Calculated properties

[HSE06@PBE] tetragonal GaIn2P3(100) surface in I-4m2, tetragonal, 8.1 Å thick film: ionization energy = 5.60 eV
[DFT-PBE] orthorhombic GaInN2(010) surface in Pmc21, orthorhombic, 17.5 Å thick film: ionization energy = 4.92 eV
[DFT (LDA)] wurtzite magnesium oxide(11-20) surface, 9.9 Å thick film: ionization energy = 6.02 eV [expt.: MgO (Fm-3m): ionisation energy = 6.7 eV (MIES)]
[DFT-r2SCAN] rhombohedral BrCs4P(11-20) surface in R-3m, rhombohedral, 6.2 Å thick film: ionization energy = 1.65 eV